DFT results

- cubic diamond (carbon), substitutional O complexed with substitutional Sn, charge 0, Cs symmetry: HSE06 at r2SCAN's lattice mean distance from O to 2 C neighbours (for the defect's O) 1.388 Å